First-principles data

Al2W3 (space group R-3m) was studied in DFT (r2SCAN), where its density equals 13.08 g/cm³, its mean distance to the nearest neighbour equals 2.657 Å, its lattice constant a equals 4.453 Å, its lattice constant c equals 13.43 Å and its mean distance from the Al site to its 8 nearest neighbours equals 2.714 Å.
Within DFT-PBEsol, LuVN2 (space group P63/mmc) (on the lattice of LuNbN2) (remark: doubtful: the gap is so narrow that the bands may be crossed or inverted) is found to have a theoretical smallest direct gap of 0.215 eV.
Ti2Cu3 (space group I4/mmm) was studied in hybrid DFT (HSE06), where its theoretical band gap equals 0.0 eV.
Within rVV10, CoNi2In3 (space group P-3m1) is found to have a volume of 16 Å³/atom.